{"formula": "Ti-for-Al substitution at the Σ11 (113) symmetric [11̄0] tilt GB in Al₃Sc (L1_2)", "case": "one solute atom per 1.11 nm²", "xc": "RPBE", "remark": "not checked against measurements", "Rice-Wang change in cleavage work per impurity atom (negative when embrittling), impurity left in place on cleavage [eV]": 1.37}
{"formula": "Zr substituting for Al at the (112)[1-10] symmetric tilt grain boundary in θ-CuAl2", "case": "one solute atom per 0.83 nm²", "xc": "GGA-PBEsol", "remark": "not checked against measurements; the fracture surfaces are metastable", "Rice-Wang change in cleavage work per impurity atom (negative when embrittling), impurity left in place on cleavage [eV]": 1.76}
{"formula": "interfacial Mo in the Cu(111)/bcc-Ta(110) coincidence-lattice supercell", "case": "one solute atom per 0.78 nm², matched at 14:10 surface cells, rotated by 10.2°, Ta strained by 3.1% and -2.7%", "xc": "RPBE", "remark": "the same calculation in r2SCAN missed its lab check; an idealized interface, with no sites tried inside the Ta; the conductor would break within itself first", "change in ideal work of separation per segregant atom, Rice-Wang thermodynamic model, segregant on the Ta fracture surface (negative if embrittling) [eV]": 0.49}
{"formula": "Ti substitutional for Mo at the C11b MoSi₂ (211) twin boundary", "case": "one solute atom per 0.85 nm²", "xc": "r²SCAN", "remark": "not checked against measurements", "change in Griffith work of interfacial separation per solute atom (Rice-Wang, negative if embrittling), solute at the energetically preferred site on either fracture surface [eV]": -0.23, "work of separation with solute minus that without, per area (solute at the most stable site of either fracture surface) [J/m^2]": -0.04, "solute segregation energy to the free surface of MoSi₂, substitutional bulk reference, most favourable site on either fracture surface (negative favours segregation) [eV]": -0.82}
{"formula": "Si-site Ru at the commensurate MoSi₂(110)/TaN(0001) heterointerface, with tetragonal MoSi₂ and Ta-terminated TaN of WC type", "case": "one solute atom per 0.71 nm², matched at 4:9 surface cells, rotated by 0.1°, TaN strained by 2.8% and 2.5%", "xc": "RPBE", "remark": "the same calculation in r2SCAN missed its lab check; an idealized interface, with no sites tried inside the TaN; the conductor would break within itself first", "change in Griffith work of interfacial separation per solute atom (Rice-Wang, negative if embrittling), solute on the TaN fracture surface [eV]": 0.12}
{"formula": "substitutional Ru on Sc sites at the Al₃Sc(111)/TiN(111) interface (Ti-terminated TiN)", "case": "one solute atom per 0.87 nm², matched at 1:4 surface cells, rotated by 0°, TiN strained by -3.4% and -3.4%", "xc": "r²SCAN", "remark": "this method missed its lab check; an idealized interface, with no sites tried inside the TiN; the conductor would break within itself first", "change in Griffith work of interfacial separation per solute atom (Rice-Wang, negative if embrittling), solute on the TiN fracture surface [eV]": 2.80, "W_sep(segregated) − W_sep(clean) per unit area, solute on the TiN fracture surface [J/m^2]": 0.52}
{"formula": "interfacial Cu in the Ir(111)/bcc-Ta(110) coincidence-lattice supercell", "case": "one solute atom per 0.77 nm², matched at 6:5 surface cells, rotated by 19.5°, Ta strained by 0.8% and -1.3%", "xc": "GGA-PBEsol", "remark": "the same calculation in r2SCAN missed its lab check; an idealized interface, with no sites tried inside the Ta; the conductor would break within itself first", "change in ideal work of separation per segregant atom, Rice-Wang thermodynamic model, segregant on the Ir fracture surface (negative if embrittling) [eV]": -0.22}
{"formula": "Ni at the coincidence interface of Mo(110) with N-terminated wurtzite AlN(000-1)", "case": "one solute atom per 0.84 nm², matched at 6:5 surface cells, rotated by 19.5°, AlN strained by 1.4% and -0.6%", "xc": "r²SCAN", "remark": "this method missed its lab check; an idealized interface, with no sites tried inside the AlN; includes a transfer of charge that parted faces wouldn't have", "change in Griffith work of interfacial separation per solute atom (Rice-Wang, negative if embrittling), solute on the AlN fracture surface [eV]": -1.03, "W_sep(segregated) − W_sep(clean) per unit area, solute on the AlN fracture surface [J/m^2]": -0.20}
{"formula": "Nb at the Σ5 (210)[001] symmetric tilt grain boundary in fcc Cu", "case": "one solute atom per 0.86 nm²", "xc": "GGA-PBEsol", "remark": "only its sign in r2SCAN was checked against measurements", "change in Griffith work of interfacial separation per solute atom (Rice-Wang, negative if embrittling), solute at the energetically preferred site on either fracture surface [eV]": 0.20}
{"formula": "Pd at the coincidence interface of Mo(110) with N-terminated TiN(111)", "case": "one solute atom per 0.98 nm², matched at 14:13 surface cells, rotated by 0.8°, TiN strained by 0.2% and -2.7%", "xc": "RPBE", "remark": "the same calculation in r2SCAN missed its lab check; an idealized interface, with no sites tried inside the TiN; the fracture surfaces are metastable", "change in Griffith work of interfacial separation per solute atom (Rice-Wang, negative if embrittling), solute on the TiN fracture surface [eV]": 0.78}
{"formula": "Cl substituting for Al at the coincidence interface of NiAl(110) with two sheets of graphene", "case": "one solute atom per 1.04 nm², matched at 9:20 surface cells, rotated by 30°, graphene strained by 0.8% and -1.2%", "xc": "r2SCAN+rVV10", "remark": "the same calculation in r2SCAN missed its lab check; an idealized interface, with no sites tried inside the graphene", "change in Griffith work of interfacial separation per solute atom (Rice-Wang, negative if embrittling), solute on the NiAl fracture surface [eV]": -0.48, "W_sep(segregated) − W_sep(clean) per unit area, solute on the NiAl fracture surface [J/m^2]": -0.07}
{"formula": "interstitial F at the coincidence interface of Al3Sc(111) with Si-terminated 3C-SiC(111)", "case": "one solute atom per 1.16 nm², matched at 4:13 surface cells, rotated by 13.9°, SiC strained by 4.1% and 4.1%", "xc": "GGA-PBEsol", "remark": "the same calculation in r2SCAN missed its lab check; an idealized interface, with no sites tried inside the SiC; the conductor would break within itself first", "change in Griffith work of interfacial separation per solute atom (Rice-Wang, negative if embrittling), solute on the Al₃Sc fracture surface [eV]": -1.65}
{"formula": "Ta at the W(001)/TiN(001) coincidence interface", "case": "one solute atom per 0.80 nm², matched at 8:9 surface cells, rotated by 45°, TiN strained by -0.2% and -0.2%", "xc": "RPBE", "remark": "the same calculation in r2SCAN missed its lab check; an idealized interface, with no sites tried inside the TiN", "change in ideal work of separation per segregant atom, Rice-Wang thermodynamic model, segregant on the W fracture surface (negative if embrittling) [eV]": -0.38}
{"formula": "Cu substituting for Mo at the coincidence interface of tetragonal MoSi2(110) with bcc Ta(110)", "case": "one solute atom per 1.06 nm², matched at 3:7 surface cells, rotated by 24.7°, Ta strained by 1.4% and -3.1%", "xc": "GGA-PBEsol", "remark": "the same calculation in r2SCAN missed its lab check; an idealized interface, with no sites tried inside the Ta; the conductor would break within itself first", "change in Griffith work of interfacial separation per solute atom (Rice-Wang, negative if embrittling), solute on the MoSi₂ fracture surface [eV]": -1.39}
{"formula": "W substituting for Cu at the coincidence interface of Al-terminated θ-CuAl2(001) with Ta-terminated WC-type TaN(0001)", "case": "one solute atom per 1.08 nm², matched at 3:15 surface cells, rotated by 15°, TaN strained by 0.1% and -3.7%", "xc": "GGA-PBEsol", "remark": "the same calculation in r2SCAN missed its lab check; an idealized interface, with no sites tried inside the TaN; may depend strongly on the coverage; the conductor would break within itself first; the fracture surfaces are metastable", "change in Griffith work of interfacial separation per solute atom (Rice-Wang, negative if embrittling), solute on the CuAl₂ fracture surface [eV]": -0.43}
{"formula": "Co at the coherent interface of Rh(111) with Ru(0001)", "case": "one solute atom per 0.75 nm², matched at 1:1 surface cells, rotated by 0°, Ru strained by -0.6% and -0.6%", "xc": "GGA-PBEsol", "remark": "the same calculation in r2SCAN missed its lab check; an idealized interface, with no sites tried inside the Ru; the conductor would break within itself first", "change in ideal work of separation per segregant atom, Rice-Wang thermodynamic model, segregant on the Ru fracture surface (negative if embrittling) [eV]": 0.87}